Computed values

formula	symmetry	system	theory	result
Pb7SnTe8	Fm-3m	-	DFT (r2SCAN)	K0 42 GPa
Hf₂VS₆	R-3, rhombohedral	+1.5% (0001) biaxial strain	rev-vdW-DF2	(0001) out-of-plane strain -0.814 %